At the DFT (PBEsol) level, PdNiGaAl (P4mm, No. 99) shows an energy of formation of -0.6 eV/atom.

According to r2SCAN+D3(BJ), LaAl<sub>2</sub>C<sub>2</sub> (P-3m1, No. 164) has an energy of formation of -0.4 eV/atom.

At the DFT (PBEsol) level, Cs<sub>4</sub>ZnP<sub>2</sub> (R-3m, No. 166) shows an energy of formation of -0.4 eV/atom.

According to DFT (PBEsol), HgZn<sub>2</sub>S<sub>3</sub> (R3m, No. 160) has an energy of formation of -0.6 eV/atom.

According to HSE06 hybrid DFT, NaPS<sub>2</sub> (R3m, No. 160) has an energy of formation of -0.3 eV/atom.

According to HSE06 hybrid DFT, CaCoAlSi<sub>2</sub> (I-4m2, No. 119) has an energy of formation of -0.3 eV/atom.

At the rev-vdW-DF2 level, Ru<sub>2</sub>IrAg (Pmmm, No. 47) shows an energy of formation of 0.4 eV/atom.

At the SCAN level, In<sub>2</sub>GeO (I-42d, No. 122) (remark: doubtful: it includes the strain energy of another functional's geometry) shows an energy of formation of -0.6 eV/atom.

According to DFT (PBEsol), TaRuIrCo (Pmmm, No. 47) has an energy of formation of -0.4 eV/atom.

At the SCAN+rVV10 level, HfNi<sub>6</sub>Sn (P-6m2, No. 187) shows an energy of formation of -0.3 eV/atom.

At the r2SCAN+rVV10 level, CoSF (P3m1, No. 156) shows an energy of formation of -1.2 eV/atom.

According to MACE-MPA-0 (machine-learned potential), ZnHgPb2O6 (R3) has an energy of formation of -1.0 eV/atom.

At the r2SCAN meta-GGA level, Rb<sub>2</sub>CuBi (Cmcm, No. 63) shows an energy of formation of -0.3 eV/atom.

At the r2SCAN+rVV10 level, Ba<sub>2</sub>NbO<sub>4</sub> (I4/mmm, No. 139) shows an energy of formation of -3.1 eV/atom.

At the HSE06 hybrid DFT level, NbCuIn<sub>2</sub> (P4/mmm, No. 123) shows an energy of formation of 0.0 eV/atom.

At the SOGGA level, BaSrF<sub>2</sub> (R-3m, No. 166) shows an energy of formation of -2.9 eV/atom.

According to DFT (PBEsol), Ba<sub>3</sub>SiO (Imma, No. 74) has an energy of formation of -1.3 eV/atom.

According to DFT (PBEsol), HfNiGe2 (P4/nmm) has an energy of formation of -0.6 eV/atom.

At the r2SCAN+SOC level, Cu<sub>2</sub>ZnHfSe<sub>4</sub> (I-4, No. 82) shows an energy of formation of -0.7 eV/atom.

At the vdW-DF-cx level, Zr<sub>3</sub>PtGa<sub>5</sub> (P-62m, No. 189) (remark: doubtful: it includes the strain energy of another functional's geometry) shows an energy of formation of -0.7 eV/atom.

At the MACE-MPA-0 (machine-learned potential) level, tin(IV) selenide (Fd-3m, No. 227) shows an energy of formation of -0.4 eV/atom. Experimentally, SnSe2 (P-3m1) has a formation enthalpy of -124.7 kJ/mol (298 K).

According to vdW-DF-cx, MgLuZn (P-62m) has an energy of formation of -0.3 eV/atom.

According to DFT (PBEsol), Ir<sub>2</sub>PdLi<sub>3</sub> (Cmmm, No. 65) has an energy of formation of 0.1 eV/atom.

At the HSE06 hybrid DFT level, NaLi<sub>2</sub>I<sub>3</sub>Br<sub>6</sub> (C2/m, No. 12) shows an energy of formation of -0.9 eV/atom.